crystal; system; method; remark; minimum N–C bond length [Å]; longest N-C bond distance [Å]; N–Si bond length [Å]; r(N_ads–Hf_surf) [Å]; perpendicular height above the outermost heavy atom of the adsorbate-free substrate [Å]
clean m-HfO2(-111); N atom (bonded to 2 C and Si, and to Hf of the surface) of intact adsorbed SiH3(NiPr2), coverage 0.76 per nm²; r2SCAN+rVV10; at best metastable, as a reacted form is lower; 1.50; 1.51; 1.86; 2.49; 1.6